Simulation summary

1. Te2Ta2O9 (space group Fdd2): GGA-PBE calculated bandgap 2.8 eV
2. Mg2SO (space group No. 123), (001) biaxial strain, ε = +1%: BLYP V/N 15 Å^3/atom